| Crystal | Symmetry | Method | Remark | Result |
|---|---|---|---|---|
| Ho2CuGe4O12 | P-1 | r2SCAN | - | Cu site magnetic moment without 4f moments 0.71 μB |
| CsPmCdSe3 | Cmcm | r2SCAN+rVV10 | 4f levels left out | ΔE_hull 0.0 meV atom⁻¹; ρ_calc 5.41 g/cm³ |
| MgZrCo | Cmcm | r2SCAN | - | highest spin moment in any atom-centred sphere 0.92 μB |
| YZr2Rh | P4mm | r2SCAN | - | bare Drude plasma energy 3.75 eV; minimum Drude plasma frequency over polarization directions 3.11 eV; lowest plasmon frequency 11.90 eV; quasi-static Q_LSPR (−ε_1/ε_2) at 633 nm 0.29; solar absorptance α_s (opaque) 40 %; visible light transmission (VLT) through a 10 nm film 26 % |